Calculated properties

r2SCAN-D4/SMD//B3LYP-D4 gives F⁻ attack on a Si(GeH₃)(OH)₂-GeH₃ cluster representing SiGe with Si–Ge bond rupture in aqueous medium (with 2 extra explicit water molecules and 1 M etchant, via an associative route) (remark: this method missed its lab check; the change with temperature is unreliable; ωB97M-V's barriers for Ge and SiGe are far above those from measured etch rates) a log10(k_Eyring/s⁻¹) per bond at 80 °C with 1 mol/L etchant of 9.0.

transition-state theory on RPBE//r2SCAN+rVV10 predicts that the ligand transfer F* + Al(CH3)3 → CH3* + AlF(CH3)2, which hands CH3 to a top Hf atom (originally bonded to 5 F and 3 O; already with 1 CH3 in place of as many F) on fluorine-terminated m-HfO₂(1̄11) with a F surface density of 18.3 nm⁻² (1.31 nm² surface cell) (remark: r2SCAN+rVV10 missed its lab check on barriers; a higher saddle may lie on the way; a surface atom is also pulled from its site; the starting surface has a lower form; the surface is metastable, as it has a lower form) has a log10(rate/s⁻¹) per free site, from the gas at 1 Torr and 150 °C of -11.6, a log10(rate/s⁻¹) per free site, from the gas at 1 Torr and 250 °C of -9.6 and a log10(rate/s⁻¹) per free site, from the gas at 1 Torr and 350 °C of -8.2.

r2SCAN gives diffusion of the pair of substitutional S and a vacancy on Ir sites in bulk CsCl-type IrAl (remark: not checked against measurements) an E_mig of 4.65 eV.

optB86b-vdW on r2SCAN geometries gives gold diffusion by exchange with a vacancy in ZrSi₂ (zirconium disilicide) [Cmcm] (on Zr's site, paired with a Zr vacancy, axes c < a < b) (remark: not checked against measurements; activation energies built on it missed their lab check) an activation energy for migration in the [100] direction of 3.53 eV and an E_saddle,max (solute hops) − E_min (solute–vacancy pair) of 3.53 eV.

HISS gives an O vacancy in amorphous In2O3 (in cells of 150 atoms) (remark: a learned potential made the glass; not checked against measurements; only 11 of 24 sites gave a value; leaves out sites that trap nothing; some of its traps are shallow in r2SCAN, and may ionise in a larger cell) a std. dev. over sites of the (+2/0) charge-state transition level, both charges at a fixed site of 0.29 eV.

DD-PBE0 on r2SCAN+rVV10 geometries predicts that perovskite SrZrO₃ with 1 Zr replaced by C in a supercell of 8 formula units (zero-stress equilibrium geometry, P1 symmetry) (remark: not checked against measurements) has a calculated energy gap of 6.0 eV.

transition-state theory on rev-vdW-DF2//r2SCAN+rVV10 predicts that the reaction Cl* + H* → HCl(g) (recombinative desorption) at an adatom and the nearest rest atom (Ge-Cl and Sn-H) on otherwise clean Ge(111)2×2 with adatoms (1.66 nm² surface cell) (remark: r2SCAN+rVV10 missed its lab check on barriers) has a log k (base 10, s⁻¹), 300 °C of 6.5, a log k (base 10, s⁻¹), 400 °C of 7.5 and a log k (base 10, s⁻¹), 500 °C of 8.2.

HSE06 on r2SCAN geometries predicts that a Ga atom (bonded to 5 O; 3.30 Å from the defect) at interstitial H (charge +1; as a hydroxyl; nearest metals Ga at 2.4 Å, Zn at 2.5 Å, In at 2.9 Å, Zn at 3.0 Å and Ga at 3.3 Å) in amorphous InGaZnO4 (cooled at 3 K/ps) (remark: such values missed their lab check; a learned potential made the glass) has a ⁷¹Ga quadrupolar coupling constant C_Q of 17.9 MHz.

DD-PBE0 on HSE06 geometries predicts that Si_Y-N_O in cubic yttrium sesquioxide [Ia3̄] (charge -1, spin 1/2, on the Y site with 6 O at a mean 2.28 Å, about C1 symmetry, nucleus: Y with 6 O at 2.19 to 2.62 Å, with the most spin) (remark: this charge is never the stable one) has an atomic spin population (Voronoi partitioning) of 0.232 electrons.

rev-vdW-DF2 gives NH₃ on the Al-terminated (100) surface of NiAl (remark: this method missed its lab check) an energy of adsorption (negative = exothermic) of -1.30 eV.

r2SCAN gives a freestanding 3 nm (010) film of NiSi (nickel monosilicide) [Pnma] (18 atomic layers thick, top surface covered by an ordered hydrogen overlayer at 3.5 atoms nm⁻², T = 300 K, current ∥ [100]) (remark: not checked against measurements) a ballistic conductance normalised to width of 20.1 G₀/nm, a conductance per unit cross-section in the ballistic limit of 0.519 ×10¹⁵ S/m², a conductance per unit cross section relative to bulk in the ballistic limit of 0.802, a ratio of electrical conductivity to that of the bulk for a common constant relaxation time of 0.634 and a ballistic conductance normalised by that of the bare film for the same transport direction of 0.899.

HSE06 on r2SCAN geometries predicts that Zn-site Cu at a perfect (undissociated) screw dislocation in ZnS (zinc monosulfide) [F4̄3m] (Burgers vector 1/2⟨110⟩, line along ⟨110⟩, core structure: shuffle set, in the middle of a six-membered ring, one defect per 15.2 Å of line) (remark: not checked against measurements) has a most stable charge state at the dislocation core with the Fermi level at mid-gap of -1 e, an equilibrium charge state q in the bulk for E_F = E_VBM + E_g/2 of -1 e, a core-site defect level (0/-1) above bulk E_v of 1.38 eV and a bulk defect level (0/-1) above E_v of 1.05 eV.

rev-vdW-DF2//r2SCAN+rVV10 gives the removal of one surface atom as Ti(g) on rearranged bare-surface C54-TiSi₂(001) with 0.6 S atoms per nm² adsorbed (1.57 nm² surface cell) (remark: not checked against measurements; a rebuilt layer, which a real surface needn't reach; an upper bound) a ΔE_rem (minimum over sites found, any ligands supplied by the surface) of 7.88 eV.

PBEsol ΔSCF on HSE06 geometries gives a Zr atom (bonded to 6 O at 2.01 to 2.34 Å; 2.2 Å from the defect's centre; 3.1 Å into the amorphous Hf0.5Zr0.5O2 from the SiO2/Hf0.5Zr0.5O2 interface nearest the channel's lower face) at an O vacancy (charge 0; 0.9 Å into the amorphous Hf0.5Zr0.5O2 from the SiO2/Hf0.5Zr0.5O2 interface nearest the channel's lower face) in a stack of Hf₀.₅Zr₀.₅O₂/SiO₂ gate stack on Si(001) (remark: atoms' shifts narrowly missed their lab check; one small model of the interface; without the defect, a final state kept from drawing electrons into an empty level; a final state kept from drawing electrons into an empty level) a change in the same atom's Zr 3d binding energy on introducing the defect of -0.33 eV, an initial-state part of the defect-induced Zr 3d BE shift (same atom, with vs. without the defect) of -0.04 eV and a contribution of final-state screening to the zirconium 3d XPS shift compared with the same atom without the defect of -0.29 eV.

r2SCAN+rVV10 predicts that an N atom (in C5H16NSi, which has no bond to the surface; bonded to H, 2 C and Si; donating an H bond to O) of reacted SiMe3(NMe2) (turned into C5H16NSi (with H from the slab, with no bond to the surface)) on amorphous Ta₂O₅ with 4.7 OH groups/nm² (θ = 0.79 nm⁻²) (remark: one small patch, and a learned potential made the glass; the surface is metastable, as it has a lower form; other products may be lower) has a nitrogen–hydrogen bond length of 1.08 angstrom, a shortest N–C bond of 1.48 angstrom, a max. N-C bond distance of 1.49 angstrom, a nitrogen–silicon bond length of 1.85 angstrom, a H-to-acceptor separation in the H bond donated to oxygen of 1.53 angstrom and a height z (z = 0 at the top heavy atom of the adsorbate-free surface) of 0.5 angstrom.

HSE06-D3(BJ)//r2SCAN+rVV10 gives the etch step *Al + *OH + HCl(g) + H2O(g) → *Al-Cl + H2O(g) + H2O(g) (HCl turning OH into H2O, with H2O as the proton's relay) on alpha-Al₂O₃(0001) bearing 5.1 terminal OH/nm² and 5.1 bridging OH/nm² (1.37 nm² surface cell) (remark: not checked against measurements; a higher saddle may lie on the way; the saddle covers only a later part of the step) an energy barrier measured from the path's initial state of 0.28 eV, an E(TS) − E(separated reactants) of -1.71 eV and an overall energy barrier (largest increase from any state to a subsequent one, including desorption) of 1.66 eV.